Simulation summary

| crystal | case | method | Ge–Sn(leaving group) Wiberg bond index | charge of the central Ge in Knizia's intrinsic atomic orbital scheme [e] | IAO atomic charge on the departing Sn atom [e] | bond order (Wiberg) of the new Ge–O linkage |
|---|---|---|---|---|---|---|
| first intermediate in the aqueous oxidation of the Ge-Sn bond of GeF$_3$-SnH$_3$ (a cluster model of GeSn) by H$_2$O$_2$ | 3 further explicit waters, etchant at 1 mol/L, multistep oxidation; at this point: adduct | ωB97M-V/SMD//B3LYP-D4 | 0.83 | 1.33 | 0.68 | 0.30 |